{"formula": "Na3PdO4", "sg": "P2/c, #13", "xc": "r2SCAN", "mean Bader charge (Na) [e]": 0.86, "mean Bader charge (Pd) [e]": 1.54, "mean Bader charge (O) [e]": -1.03}